Fe3O4F (C2) / r2SCAN+U / net magnetization 0.00 μB per atom
Cs2NiO3 (Immm) / r2SCAN (remark: the magnetic order is undecided) / net magnetization 0.41 μB per atom
SrCa3Cu (Cmcm) / r2SCAN / net magnetization 0.00 μB per atom
PbO·2H2O (Cmc21) / r2SCAN+rVV10 / net magnetization 0.00 μB per atom
Na2CaGe (Pmmn) / r2SCAN / net magnetization 0.00 μB per atom
Y5Ir2 (C2/c) / r2SCAN / net magnetization 0.00 μB per atom
(SOF2)(CSF4) (P1) / r2SCAN+D4 / net magnetization 0.00 μB per atom
Ni2ZnSb (Fm-3m) / r2SCAN / net magnetization 0.00 μB per atom
LaPO (P21/m) / r2SCAN / net magnetization 0.00 μB per atom
Y3CoAl3Ge2 (P-62m) / r2SCAN / net magnetization 0.00 μB per atom
Ca4FeCo(CN)4 (C2/m) / r2SCAN / net magnetization 0.21 μB per atom
HfBe2 (P6/mmm) / r2SCAN / net magnetization 0.00 μB per atom
BaCa2Si3O9 (P-1) / r2SCAN / net magnetization 0.00 μB per atom
BaLaTi2O6 (Fm-3m) / r2SCAN+U / net magnetization 0.10 μB per atom
barium calcium tungstate (C2/m) / r2SCANh / net magnetization 0.00 μB per atom
CsMnVO4 (I-4) / r2SCAN+U / net magnetization 0.00 μB per atom
LiCoBO3 (Cc) / r2SCAN / net magnetization 0.00 μB per atom
Ni2RhPtSi2 (P-62m) / r2SCAN / net magnetization 0.00 μB per atom
Li10Pd3Si2 (Cm) / r2SCAN+rVV10 / net magnetization 0.00 μB per atom
Cs2CdCrCl6 (I4/mmm) / r2SCAN+U+rVV10 / net magnetization 0.40 μB per atom
Re3Ru2Be (P-62m) / r2SCAN / net magnetization 0.00 μB per atom
copper(III) fluoride (R-3c) / HSE06 / net magnetization 0.00 μB per atom
CaAl2Si2-type BaMg2As2 (P-3m1) / HSE06 / net magnetization 0.00 μB per atom
CaIr2B2 (I4/mmm) / PBE / net magnetization 0.00 μB per atom